Task: estimate the DFT-HSE06 result for AuAg4 in Immm.
Answer: formation energy from the elements 0.0 eV per atom

Q: What does RPA@r2SCAN give for GaAl2N3 in Imm2?
A: The formation energy from the elements is -1.3 eV per atom.

Q: What does OFR2 give for orthorhombic Al3Co2Ta in Cmmm?
A: The formation energy from the elements is -0.3 eV per atom.

Task: estimate the DFT-PBEsol result for orthorhombic Ba3Br5Cl in Amm2.
Answer: formation energy from the elements -2.4 eV per atom

Task: estimate the DFT-r2SCAN result for trigonal AsHf2Ti2 in P-3m1.
Answer: formation energy from the elements -0.2 eV per atom

Task: estimate the PBEsol+D3 result for cubic ordered Mg0.875Zn0.125 in Fm-3m.
Answer: formation energy from the elements 0.0 eV per atom

Q: What does DFT-PBEsol give for GaCuOS in R-3m?
A: The formation energy from the elements is -0.8 eV per atom.

Task: estimate the DFT-r2SCAN result for AgCdIrH6 in F-43m.
Answer: formation energy from the elements 0.0 eV per atom

Task: estimate the DFT-HSE06 result for tetragonal BaNaO6Ti2 in P4/mmm.
Answer: formation energy from the elements -2.7 eV per atom

Task: estimate the SevenNet-0 (machine-learned potential) result for cubic Co2CuNb in Fm-3m.
Answer: formation energy from the elements 0.0 eV per atom

Task: estimate the DFT-HSE06 result for cubic CCu6Mg2 in Fm-3m.
Answer: formation energy from the elements 0.2 eV per atom

Q: What does DFT-r2SCAN give for tetragonal BeCd3S4 in I-42m?
A: The formation energy from the elements is -0.9 eV per atom.

Q: What does DFT (LDA) give for orthorhombic AuCuSr2 in Amm2?
A: The formation energy from the elements is -0.4 eV per atom.

Task: estimate the optB86b-vdW result for orthorhombic B2Co2MnNi in Fmm2 (remark: doubtful: it includes the strain energy of another functional's geometry).
Answer: formation energy from the elements -0.3 eV per atom

Q: What does DFT-PBEsol give for Zr4Mo4Al3Ga in Amm2?
A: The formation energy from the elements is -0.3 eV per atom.

Task: estimate the DFT-PBEsol result for orthorhombic PtRu3Si3Zr2 in Amm2.
Answer: formation energy from the elements -0.8 eV per atom

Q: What does DFT-PBEsol give for rhombohedral K2Rb2SeTe in R3m?
A: The formation energy from the elements is -1.0 eV per atom.

Task: estimate the DFT-HSE06 result for La3RhAl3Sn2 in P-62m (remark: doubtful: it includes the strain energy of another functional's geometry).
Answer: formation energy from the elements -0.8 eV per atom

Q: What does DFT (LDA) give for MgHgZnSe3 in P3m1?
A: The formation energy from the elements is -0.7 eV per atom.

Task: estimate the revTPSS result for tetragonal B2InSb4Sc in I-42m.
Answer: formation energy from the elements 0.2 eV per atom

Task: estimate the PET-OMat-S (machine-learned potential) result for rhombohedral Al4AsP2Sb in R3m.
Answer: formation energy from the elements -0.4 eV per atom

Q: What does PET-OMat-S (machine-learned potential) give for orthorhombic HgMg2STe2 in Imm2?
A: The formation energy from the elements is -0.7 eV per atom.

Q: What does DFT-PBEsol give for rhombohedral Mo3Pt2Ta3 in R32?
A: The formation energy from the elements is -0.3 eV per atom.

Q: What does vdW-DF2 give for Ta4PdPt5 in Amm2?
A: The formation energy from the elements is -0.5 eV per atom.